DFT results

| Formula | Space group | measured | Functional | Result |
|---|---|---|---|---|
| HfSiO4 | F-43m | HfSiO4 (amorphous): band gap 6.0 eV | HSE06@PBE | calculated bandgap energy 6.38 eV |
| B2 PdIn | - | - | DFT (PBE) | C44 45.08 GPa; Hill-averaged Poisson ratio 0.386; polycrystalline longitudinal sound velocity 3.858 km/s; S-wave velocity of the polycrystalline material 1.661 km/s; θD^el 213.3 K |